DFT results

Within HSE06@PBE, Ga3In3S2Se4 [Cm] (-2% strain applied along the [100] axis) is found to have a theoretical E_g^dir of 1.294 eV.
SnTiPb2O6 [Pmm2] (+1% strain along [100], no Poisson relaxation) was studied in GGA-PBE, where its theoretical E_g^dir equals 1.828 eV.
Within GGA-PBEsol, a 2D slab of LiO4Br (keeping the LiO4I lattice) is found to have a theoretical E_g^dir of 3.618 eV.
antifluorite Li2O (4 GPa) was studied in GW (G0W0 from LDA), where its theoretical E_g^dir equals 8.718 eV.
GeSnO4 [Cmmm] was studied in GW (G0W0 from PBE), where its theoretical E_g^dir equals 2.235 eV.
VTaO5 [Pmc21] (keeping the TaNbO5 lattice) was studied in LAK, where its theoretical E_g^dir equals 2.201 eV.
Sc2InBN4 [P3m1] was studied in GW (G0W0 from PBE), where its theoretical E_g^dir equals 1.669 eV.
MoWSSe3 [P3m1] ([1-100]–[11-20] shear strain: +3%) was studied in HSE06@PBE, where its theoretical E_g^dir equals 2.048 eV.